First-principles data

According to DFT-r2SCAN, 10H-SiC [P3m1, trigonal] has a calculated band gap of 2.37 eV. In experiments on SiC (6H, P63mc), the band gap is 3.03 eV (0 K, indirect). According to DFT-r2SCAN, the (001) tetragonal Cu2MgGeSe4 surface [I-42m, tetragonal] has an ionization energy of 5.01 eV.